Computed values

bare Ru(0001), bis(ethylcyclopentadienyl)ruthenium adsorbed on a full inhibitor layer of phenol (bound by phenol → C6H5O* + ½ H2; 2.5 per nm²), less one molecule per cell,, 1.57 nm² cell; transition-state theory on r²SCAN+rVV10 (remark: not checked against measurements; with estimated vibrations); Arrhenius activation energy of molecular desorption (250 °C) 0.99 eV; log10 of the prefactor of molecular desorption in s⁻¹ (250 °C) 18.2; log10 of the rate constant of molecular desorption in s⁻¹ (150 °C) 6.4; log10 of the rate constant of molecular desorption in s⁻¹ (250 °C) 8.7; log10 of the rate constant of molecular desorption in s⁻¹ (350 °C) 10.2